DFT results

Ta12CuAg3O32 in P222, No. 16; r2SCAN meta-GGA; electronic permittivity by r2SCAN 5.82
Y2O4 in C2/m, No. 12; r2SCAN meta-GGA; electronic permittivity by r2SCAN 3.88